Calculated properties

The (10-10) surface of Sc2ZrO [P63/mmc] (10.9 Å film) was studied in r²SCAN, where its mean distance to the nearest neighbour equals 2.394 Å, its distance between the film's outermost nuclei equals 9.767 Å and its shortest distance between two atoms equals 2.140 Å.

A nanosheet of TaS₂ was studied in LDA, where its density of states within about 0.4 eV of the Fermi level equals 0.460 states/eV per atom.

a (100)-oriented orthorhombic ordered Hg₀.₄Zn₀.₆S surface [Imm2] (5.9 Å thin film) was studied in HSE06, where its electron affinity equals 3.85 eV.

A neutral V vacancy in VMnGa [I4mm] (27-atom cell, from the pure elements) was studied in PET-OMat-S (machine-learned potential), where its formation energy equals 1.71 eV.

A neutral vacancy on the yttrium sublattice (VY) (13-fold site) in hexagonal Y₈Ru [P6̄2m] (27 atoms per supercell) was studied in r2SCAN+D3(BJ)-ATM+SOC, where its density of states within about 0.4 eV of the Fermi level equals 1.271 states/eV per atom.

Lu substituting for Sc (site 1 of 3) in Sc5SiS5 [C2/m] (1 in 20) was studied in r2SCAN+SOC (remark: doubtful: it includes the strain energy of another functional's geometry), where its substitution energy equals -0.08 eV.

Within PBEsol, neutral antisite vanadium on the aluminum sublattice in rhombohedral V₂AlN [R3̄m] (vs. pure elements, 28 atoms/cell) is found to have a formation energy of -0.20 eV.

orthorhombic ZnSiO₃ [Pnma] was studied in PBEsol, where its formation energy equals -2.14 eV per atom. Measurements on ZnSiO3 (phase not stated) find a formation enthalpy of -1260 kJ/mol (298 K).

Within LDA, Sb substituting for Ag in hcp Ag [P63/mmc] (5.56% Sb) is found to have a density of states within about 0.4 eV of the Fermi level of 0.288 states/eV per atom.

Within optPBE-vdW, a phosphorus atom occupying a nitrogen lattice site (PN) (4-fold site) in tetragonal Ta₄N₅ [I4/m] (1 of 20 replaced) is found to have a density of states within about 0.4 eV of the Fermi level of 0.245 states/eV per atom.

Within r²SCAN, In4Sn5 [I4/mmm] is found to have a lattice constant a of 10.24 Å and a lattice constant c of 4.611 Å.

orthorhombic Pd₂NiTe₂ [Ibam] was studied in PET-OMat-S (machine-learned potential), where its volume equals 18.8 Å³ per atom.